First-principles data

* NiCu2Al (space group P4/mmm): HSE06 formation energy -0.28 eV/atom
* SrBaSi (space group P42/mmc): SevenNet-0 (machine-learned potential) formation energy -0.38 eV/atom